Task: estimate the PBEsol result for ZnCd$_7$S$_6$Se$_2$ (P3m1).
Answer: E$_f$ -0.61 eV per atom

Q: What does HSE06 give for V2Re2S3Te5 (P3m1) (remark: doubtful: it includes the strain energy of another functional's geometry)?
A: The E$_f$ is -0.28 eV per atom.

Task: estimate the PBEsol result for InAg$_6$Sb (I4/mmm).
Answer: E$_f$ 0.02 eV per atom

Task: estimate the MACE-MPA-0 (machine-learned potential) result for BaCsP (P4/nmm).
Answer: E$_f$ -0.66 eV per atom

Q: What does PET-MAD-S 1.6 (machine-learned potential) give for Na5HF4 (C2/m)?
A: The E$_f$ is -2.43 eV per atom.

Q: What does PBEsol give for Zn$_3$MgS$_2$TeSe (Pm)?
A: The E$_f$ is -0.76 eV per atom.

Task: estimate the LDA result for NiLaSb$_2$ (P4/nmm) (remark: doubtful: it includes the strain energy of another functional's geometry).
Answer: E$_f$ -0.79 eV per atom

Q: What does PBEsol give for CsH$_3$Cd$_2$S$_2$O$_{10}$ (C2/m)?
A: The E$_f$ is -1.47 eV per atom.